DFT results

DFT-PBEsol run on Si_Ir at the Σ5 (310)[001] STGB of CsCl-type IrAl, A = 0.85 nm² per solute (remark: not checked against measurements; the solute relaxes over 1 Å off that site) finished: solute segregation energy to the energetically preferred site from a substitutional site in bulk IrAl (negative if bound) = -2.23 eV